Simulation summary

With r²SCAN+rVV10, we obtain for Sn substituting for Al in In5AlP4As2 [Pm] (1 in 4) (remark: doubtful) a ΔE_sub of 1.89 eV. Calculations on Zn at the Ta position (ZnTa) (site 2 of 2) in 4Hb-TaS2 (1 out of 12) with r²SCAN+D3(BJ)-ATM yield a ΔE_sub of 3.64 eV. With r2SCAN meta-GGA, we obtain for Rh at the Ru position (RhRu) in intermetallic WMoRu3Co3 [P-6m2] (1 out of 9) a ΔE_sub of -0.37 eV. Calculations on In substituting for Fe (10-fold site) in Fe2Te [P-3m1] (1 in 16) with r²SCAN+D3(BJ) yield a ΔE_sub of 0.99 eV. Calculations on Pb at the In position (PbIn) in a sheet of InSbSe3 (1 out of 4) with DFT (PBEsol) yield a ΔE_sub of 0.66 eV. With PET-OMat-S (machine-learned potential), we obtain for Y at the Sr position (YSr) (site 1 of 2) in strontium bismuth oxide Sr2Bi2O7 [Imma] (1 out of 8) a ΔE_sub of -2.76 eV. Calculations on Cd at the Ga position (CdGa) in intermetallic Ca5PdGa2 [Fmmm] (1 out of 8) with r2SCAN meta-GGA (remark: doubtful: it includes the strain energy of another functional's geometry) yield a ΔE_sub of 0.52 eV. Calculations on Zr at the Ba position (ZrBa) in rocksalt BaO [Fm-3m] (1 out of 16) with r2SCAN meta-GGA yield a ΔE_sub of 0.08 eV. Calculations on Zr substituting for Sc in ScNbAs [P4/nmm] (1 in 8) with HSE06 hybrid DFT yield a ΔE_sub of -0.06 eV. With DFT (PBEsol), we obtain for Cu at the Zn position (CuZn) (next to 4 Ca and 4 Sr) in intermetallic SrCa3Zn2 [P4mm] (1 out of 8) a ΔE_sub of 0.49 eV. Calculations on Ag at the Mg position (AgMg) in B4 MgSe (1 out of 24) with MACE-MPA-0 (machine-learned potential) yield a ΔE_sub of 2.32 eV. With MACE-MPA-0 (machine-learned potential), we obtain for Au at the Ni position (AuNi) (site 1 of 2) in intermetallic Ni2CuAl [I-4m2] (1 out of 16) a ΔE_sub of 0.38 eV.